First-principles data

Crystal, Case, Functional, Remark, (0/-2) charge transition level above the a-ZrO2 VBM [eV]
interstitial O near the a-ZrO2/a-Al2O3 interface, "interface 2, 4.4 Å into a-ZrO2, charge +2: bonded to 2 O + 1 Zr, charge -2: bonded to 3 Zr", TASK, one site in one model; includes a wider rearrangement of the stack; the defect moves or rebonds away from this site; its depth differs with its charge; the same calculation in HSE06 missed its lab check, 1.12